Calculated properties

With r2SCAN+rVV10, we obtain for CsCuHg2Cl8 (P-1) a main component V_zz of the EFG tensor at Hg of -53.5 ×10²¹ V/m², an electric field gradient asymmetry η at the mercury nucleus of 0.24, an abs(C_Q) for Hg of 501 MHz and a highest-frequency Hg NQR line of 253 MHz.
Calculations on La2Rh3PtSi4 (P-4m2) with r²SCAN yield a main component V_zz of the EFG tensor at Pt of -1.65 ×10²¹ V/m² and an electric field gradient asymmetry η at the platinum nucleus of 0.00.
Calculations on Sc2IrAu (P4/mmm, #123) with r²SCAN yield a main component V_zz of the EFG tensor at Ir of 1.09 ×10²¹ V/m² and an electric field gradient asymmetry η at the iridium nucleus of 0.36.
With r²SCAN, we obtain for Y2Au2Sn (P4/mbm, #127) a main component V_zz of the EFG tensor at Au of -13.0 ×10²¹ V/m², an electric field gradient asymmetry η at the gold nucleus of 0.45, an abs(C_Q) for Au of 172 MHz and a highest-frequency Au NQR line of 89.0 MHz.
With r²SCAN, we obtain for Ag5Au2Ga2 (C2/m, #12) a main component V_zz of the EFG tensor at Au of 6.36 ×10²¹ V/m², an electric field gradient asymmetry η at the gold nucleus of 0.85, an abs(C_Q) for Au of 84.1 MHz and a highest-frequency Au NQR line of 46.8 MHz.
With r²SCAN, we obtain for La2Pt4AuGa3 (P-4m2, #115) a main component V_zz of the EFG tensor at Au of -2.61 ×10²¹ V/m² and an electric field gradient asymmetry η at the gold nucleus of 0.00.
Calculations on FePt6Au (P4/mmm, #123) with r²SCAN yield a main component V_zz of the EFG tensor at Au of 3.87 ×10²¹ V/m², an electric field gradient asymmetry η at the gold nucleus of 0.00, an abs(C_Q) for Au of 51.2 MHz and a highest-frequency Au NQR line of 25.6 MHz.
With r²SCAN, we obtain for Sc3Pt2Si4 (C2/m, #12) a main component V_zz of the EFG tensor at Pt of 20.9 ×10²¹ V/m² and an electric field gradient asymmetry η at the platinum nucleus of 0.01.
With r²SCAN, we obtain for Co3Rh3Pt2 (Pmmm, #47) a main component V_zz of the EFG tensor at Pt of -1.93 ×10²¹ V/m² and an electric field gradient asymmetry η at the platinum nucleus of 0.45.
Calculations on Rh2IrPt6 (P-1) with r²SCAN yield a main component V_zz of the EFG tensor at Ir of 0.81 ×10²¹ V/m², an electric field gradient asymmetry η at the iridium nucleus of 0.54, an abs(C_Q) for Ir of 15.9 MHz and a highest-frequency Ir NQR line of 8.35 MHz.
Calculations on Zr3Au2Al4 (C2/m, #12) with r²SCAN yield a main component V_zz of the EFG tensor at Au of 12.6 ×10²¹ V/m², an electric field gradient asymmetry η at the gold nucleus of 0.06, an abs(C_Q) for Au of 166 MHz and a highest-frequency Au NQR line of 83.1 MHz.
Calculations on V3Pd6Pt2 (P-1, #2) with r²SCAN yield a main component V_zz of the EFG tensor at Pt of 5.87 ×10²¹ V/m² and an electric field gradient asymmetry η at the platinum nucleus of 0.50.
With r²SCAN, we obtain for BaPtSn2 (R-3m, #166) a main component V_zz of the EFG tensor at Pt of 11.5 ×10²¹ V/m² and an electric field gradient asymmetry η at the platinum nucleus of 0.00.
Calculations on HgMn3I8 (R-3m, #166) with r2SCAN+U+rVV10 yield a main component V_zz of the EFG tensor at Hg of 0.29 ×10²¹ V/m², an electric field gradient asymmetry η at the mercury nucleus of 0.00, an abs(C_Q) for Hg of 2.71 MHz, a highest-frequency Hg NQR line of 1.35 MHz and an electric field gradient asymmetry η at the manganese nucleus of 0.13.
With r²SCAN, we obtain for Na3Cd2OsO6 (C2/m) a main component V_zz of the EFG tensor at Os of -4.45 ×10²¹ V/m², an electric field gradient asymmetry η at the osmium nucleus of 0.27, an abs(C_Q) for Os of 92.6 MHz and a highest-frequency Os NQR line of 46.9 MHz.
With r²SCAN, we obtain for Sr8Pd5Au (I-4, #82) a main component V_zz of the EFG tensor at Au of -9.46 ×10²¹ V/m², an electric field gradient asymmetry η at the gold nucleus of 0.00, an abs(C_Q) for Au of 125 MHz and a highest-frequency Au NQR line of 62.6 MHz.
Calculations on Ca5InSi2 (I4/mcm) with r²SCAN yield a main component V_zz of the EFG tensor at In of -8.75 ×10²¹ V/m², an electric field gradient asymmetry η at the indium nucleus of 0.00, an abs(C_Q) for In of 163 MHz and a highest-frequency In NQR line of 27.2 MHz.
With r²SCAN, we obtain for Au2PdAl (Cmcm, #63) a main component V_zz of the EFG tensor at Au of -12.6 ×10²¹ V/m², an electric field gradient asymmetry η at the gold nucleus of 0.52, an abs(C_Q) for Au of 167 MHz and a highest-frequency Au NQR line of 87.1 MHz.
Calculations on TbPtGe (Pnma) with r²SCAN yield a main component V_zz of the EFG tensor at Pt of 15.0 ×10²¹ V/m² and an electric field gradient asymmetry η at the platinum nucleus of 0.31.
Calculations on Y3PtSi3 (Imm2, #44) with r²SCAN yield a main component V_zz of the EFG tensor at Pt of 26.0 ×10²¹ V/m² and an electric field gradient asymmetry η at the platinum nucleus of 0.49.
Calculations on HgGe2I4 (R-3m, #166) with r2SCAN+rVV10 yield a main component V_zz of the EFG tensor at Hg of -1.81 ×10²¹ V/m², an electric field gradient asymmetry η at the mercury nucleus of 0.00, an abs(C_Q) for Hg of 17.0 MHz and a highest-frequency Hg NQR line of 8.49 MHz.
With r²SCAN, we obtain for AuInGa3 (P21/m, #11) a main component V_zz of the EFG tensor at Au of 7.94 ×10²¹ V/m², an electric field gradient asymmetry η at the gold nucleus of 0.07, an abs(C_Q) for Au of 105 MHz and a highest-frequency Au NQR line of 52.5 MHz.
With r²SCAN, we obtain for Na2Au3TlAs2 (R-3m, #166) a main component V_zz of the EFG tensor at As of 0.22 ×10²¹ V/m², an abs(C_Q) for As of 1.64 MHz and a highest-frequency As NQR line of 0.818 MHz.
Calculations on AgAu4 (I4/m, #87) with r²SCAN yield a main component V_zz of the EFG tensor at Au of -1.66 ×10²¹ V/m², an electric field gradient asymmetry η at the gold nucleus of 0.97, an abs(C_Q) for Au of 22.0 MHz and a highest-frequency Au NQR line of 12.6 MHz.
Calculations on AuSb2Te (R-3m, #166) with r2SCAN+rVV10 yield a main component V_zz of the EFG tensor at Au of 6.34 ×10²¹ V/m², an electric field gradient asymmetry η at the gold nucleus of 0.00, an abs(C_Q) for Au of 83.9 MHz and a highest-frequency Au NQR line of 41.9 MHz.
With r²SCAN, we obtain for Sr2IrIn2 (C2/m, #12) a main component V_zz of the EFG tensor at Ir of -12.8 ×10²¹ V/m², an electric field gradient asymmetry η at the iridium nucleus of 0.00, an abs(C_Q) for Ir of 252 MHz and a highest-frequency Ir NQR line of 126 MHz.
With r2SCAN+rVV10, we obtain for Ba3Te (R-3m, #166) a main component V_zz of the EFG tensor at Te of 3.97 ×10²¹ V/m² and an electric field gradient asymmetry η at the tellurium nucleus of 0.03.
Calculations on HfAuZn (P63/mmc, #194) with r²SCAN yield a main component V_zz of the EFG tensor at Hf of -12.0 ×10²¹ V/m², an abs(C_Q) for Hf of 977 MHz, a highest-frequency Hf NQR line of 209 MHz, a main component V_zz of the EFG tensor at Au of 31.8 ×10²¹ V/m² and an electric field gradient asymmetry η at the gold nucleus of 0.00.
With r²SCAN, we obtain for La5Pt2Sb (I4/mcm, #140) a main component V_zz of the EFG tensor at Pt of 2.93 ×10²¹ V/m² and an electric field gradient asymmetry η at the platinum nucleus of 0.54.
Calculations on IrPd8Pt2 (C2/m, #12) with r²SCAN yield a main component V_zz of the EFG tensor at Ir of -2.07 ×10²¹ V/m², an electric field gradient asymmetry η at the iridium nucleus of 0.56, an abs(C_Q) for Ir of 40.8 MHz, a highest-frequency Ir NQR line of 21.4 MHz, a main component V_zz of the EFG tensor at Pt of -1.26 ×10²¹ V/m² and an electric field gradient asymmetry η at the platinum nucleus of 0.36.
With r²SCAN, we obtain for Zr3RhPt2Zn2Al (Amm2) a main component V_zz of the EFG tensor at Pt of 35.9 ×10²¹ V/m² and an electric field gradient asymmetry η at the platinum nucleus of 0.10.
Calculations on HfZrIr (Pnma, #62) with r²SCAN yield a main component V_zz of the EFG tensor at Ir of 18.3 ×10²¹ V/m², an electric field gradient asymmetry η at the iridium nucleus of 0.05, an abs(C_Q) for Ir of 362 MHz and a highest-frequency Ir NQR line of 181 MHz.